crystal	case	functional	remark	result
amorphous mixed oxide of indium, gallium and zinc in the atomic proportions 3:2:1	O atom (bonded to 3 In and 1 Zn; 3.98 Å from the defect) at interstitial H (charge +1; as a hydroxyl; nearest metals Ga at 2.5 Å, In at 2.6 Å, In at 2.8 Å, In at 3.1 Å and In at 3.3 Å)	r2SCAN	not checked against measurements; a learned potential made the glass; without the cell's charged background, about 0.2 eV higher per unit of positive charge; with the core hole its sign may differ	O 1s XPS binding energy shift (initial-state approximation) referenced to the mean of all O sites in the defect-free film 0.43 eV; initial-state chemical shift of the O 1s XPS binding energy from the same atom's defect-free value 0.03 eV
adsorbate-free Al (111) facet	Si atom (in Cl5Si2; bonded to 2 Cl and Si, and to Al of the surface) of reacted Si2Cl6 (split into Cl5Si2 (on Al) and Cl (on Al)), areal coverage of 0.91 per square nanometer	PBEsol ΔSCF on r2SCAN+rVV10 geometries	not checked against measurements; other products may be lower	vacuum-referenced Si 2p3/2 binding-energy shift (work function of the adsorbate-free surface added) vs. gas-phase Si2Cl6 (Si bonded to 3 Cl and Si) -3.87 eV